First-principles data

With DFT (r2SCAN), we obtain for orthorhombic La6PN4 (Cmcm) an ω_p of 2.33 eV, a v_F,rms of 3.95 ×10⁵ m/s, a figure of merit ρ_0λ of 37.6 ×10⁻¹⁶ Ω m², a minimum unscreened plasma frequency of 0.84 eV, a highest plasma frequency ω_p in any direction of 3.12 eV and a ρλ product along the best axis of 21.0 ×10⁻¹⁶ Ω m².